DFT results

formula	space group	system	method	remark	result
C	Fd-3m, cubic	beryllium–vacancy pair (Be_C–Vac_C), energetically preferred configuration in each charge state	r²SCAN	-	(1-/2-) double acceptor level above the valence band 2.32 eV; rate of change with pressure of ET − EV for the (-1/-2) level 6 meV/GPa; linear pressure coefficient of E_CBM − ε(-1/-2) -1 meV/GPa
heavily silicon-doped BP (F-43m, 1.3×10²¹ dopant atoms/cm³ on 3.12% of the phosphorus sites)	-	neutral dopants in a periodic supercell, undoped r2SCAN lattice parameters, without SOC	r²SCAN	not checked against measurements	doped-to-undoped band velocity ratio at the Fermi surface, corrected for supercell band folding 0.97; band-unfolding weight on the Fermi surface 90 %; Si character of the band at the Fermi surface 4.4 %; pre-doping band weight on the replaced atom at EF 1.8 %
reactant complex of the gas-phase abstraction Rh(EtCp)(CO)2 + H → Rh(cyclo[C(CHCH3)CHCHCHCH])(CO)2 + H2	-	doublet spin state	ωB97M-V//ωB97X-D3(BJ)	not checked against measurements	relative enthalpy at 298 K (vs. separated reactants) -107.5 kJ/mol
one-SH-one-H-per-dimer Ge(100)-(2×1) with all SH on the same side of the row	-	etch step (*Ge)2(*GeH)Ge(SH) + HF(g) → (*Ge)(*GeH)GeF(SH) + *GeH (HF breaking the Ge-Ge back bond), site Ge, bonds at the start: S 2.26 Å, Ge 2.45 Å, Ge 2.46 Å, Ge 2.50 Å, 1.28 nm² cell	rev-vdW-DF2//r2SCAN+rVV10	not checked against measurements	adsorption energy before reaction (negative if bound) -0.45 eV; reaction energy ΔEr from the isolated reactants to the product 0.43 eV; energy of reaction at the most stable site found, referenced to the separated reactants 0.23 eV